First-principles data

- α-cristobalite SiO2(101) with 4.9 single silanols per nm², reaction O-Fe(C5H5)* + HCOOH → O-Fe(O2CH)* + CpH (co-reactant's ligand exchange; following O-H* + FeCp2 → O-Fe(C5H5)* + CpH; the grafted Fe is bonded to one O and one OH of the surface), 1.63 nm² cell: RPBE//r2SCAN+rVV10 (remark: r2SCAN+rVV10 missed its lab check on barriers) activation energy with respect to the adsorbed reactant 0.23 eV, saddle-point energy relative to the separated reactants 0.16 eV, reverse barrier from the adsorbed products 0.31 eV, overall barrier height, largest energy difference between any state and a later, higher one, counting desorption 0.23 eV